Formula & Space group & Method & Formation energy [eV per atom] \\
\hline
Fe2VAl & R3m & r2SCAN meta-GGA & -0.25 \\
YHf$_2$Au$_7$ & #129 & r2SCAN meta-GGA & -0.63 \\